The (110) surface of SnSiO4 in I41/amd (11.6 Å film) was studied in rigid-ion Morse (force field), where its surface energy γ equals 2.13 J/m^2.
WSnTeSe3 in C2/m, no. 12 was studied in optB88-vdW, where its V/N equals 29.3 Å3/atom.